Simulation summary

When a Ga atom (with a share of the trapped electrons; neighbours O at 1.88, 1.92 and 2.06 Å; nearest metal Ga at 2.61 Å; 1.63 Å from the defect) at an O vacancy (charge 0; the missing O was bonded to 3 Ga; nearest metals Ga at 1.6 Å, Ga at 1.8 Å, Ga at 2.4 Å, Zn at 2.7 Å and Ga at 3.5 Å) in a-InGaZnO (In:Ga:Zn = 1:2:1) is calculated with HSE06 on r2SCAN geometries (remark: such values missed their lab check; a learned potential made the glass), the C_Q (e²qQ/h) of ⁷¹Ga is 28.5 MHz and the quadrupolar asymmetry parameter η$_{Q}$ is 0.86.

We ran DFT-r2SCAN on a Ga atom (bonded to 4 O; 3.50 Å from the defect) at interstitial H (charge +1; as a hydroxyl; nearest metals Zn at 2.5 Å, Zn at 2.6 Å, In at 2.7 Å, Zn at 2.9 Å and Zn at 3.0 Å) in InGaZnO$_{4}$ (amorphous, quench rate = 3 K/ps) (remark: such values missed their lab check; a learned potential made the glass) and found that its C_Q (e²qQ/h) of ⁷¹Ga is -5.1 MHz and its quadrupolar asymmetry parameter η$_{Q}$ is 0.85.

We ran DFT-r2SCAN on a Ga atom (with a share of the trapped electrons; neighbours O at 1.83, 1.90 and 1.91 Å; nearest metal Ga at 2.46 Å; 1.74 Å from the defect) at an O vacancy holding one H (charge -1; as H on metal; the missing O was bonded to 2 Ga and 1 Zn; nearest metals Ga at 1.6 Å, Ga at 1.7 Å, Zn at 2.1 Å, Zn at 2.6 Å and Zn at 3.5 Å) in amorphous Ga-Zn mixed oxide with a molar Ga-to-Zn ratio of 1:2 (remark: such values missed their lab check; a learned potential made the glass; metals trap two of the electrons, and in HSE06 such forms are almost never as stable as charge +1) and found that its C_Q (e²qQ/h) of ⁷¹Ga is -19.5 MHz and its quadrupolar asymmetry parameter η$_{Q}$ is 0.31.

When a Ga atom (bonded to 5 O; 2.67 Å from the defect) at interstitial H (charge +1; as a hydroxyl; nearest metals Ga at 2.3 Å, Ga at 2.4 Å, Zn at 2.4 Å, Ga at 2.7 Å and Ga at 2.8 Å) in amorphous Ga-Zn mixed oxide with a molar Ga-to-Zn ratio of 5:1 is calculated with HSE06 on r2SCAN geometries (remark: such values missed their lab check; a learned potential made the glass), the C_Q (e²qQ/h) of ⁷¹Ga is -17.4 MHz.

When a Ga atom (bonded to 4 O at 1.84 to 1.91 Å) (the higher in coupling of 2 such) in amorphous In-Ga-Zn oxide (In:Ga:Zn = 1:3:6) (defect-free, quenched sample 3) is calculated with LAK on r2SCAN geometries (remark: such values missed their lab check; a learned potential made the glass), the C_Q (e²qQ/h) of ⁷¹Ga is 12.1 MHz.

We ran LAK on r2SCAN geometries on a Ga atom (bonded to 5 O; 2.79 Å from the defect) at interstitial H (charge +1; as a hydroxyl; nearest metals In at 2.6 Å, Ga at 2.6 Å, In at 2.7 Å, Ga at 2.8 Å and In at 2.8 Å) in a-InGaZnO (In:Ga:Zn = 2:1:1) (remark: such values missed their lab check; a learned potential made the glass) and found that its C_Q (e²qQ/h) of ⁷¹Ga is 11.9 MHz.

We ran LAK on r2SCAN geometries on a Ga atom (bonded to 5 O at 1.89 to 2.02 Å) in Ga$_{2}$O$_{3}$ with an amorphous structure (defect-free quenched configuration #1) (remark: such values missed their lab check; a learned potential made the glass) and found that its C_Q (e²qQ/h) of ⁷¹Ga is 18.4 MHz.

We ran LAK on r2SCAN geometries on a Ga atom (bonded to 4 O; 3.51 Å from the defect) at interstitial H (charge -1; as H on metal; nearest metals Zn at 1.7 Å, Zn at 1.9 Å, In at 2.2 Å, Zn at 2.7 Å and Ga at 3.5 Å) in amorphous In-Ga-Zn oxide (In:Ga:Zn = 1:1:2) (remark: such values missed their lab check; a learned potential made the glass; usually not the lowest form at this charge) and found that its C_Q (e²qQ/h) of ⁷¹Ga is 16.3 MHz.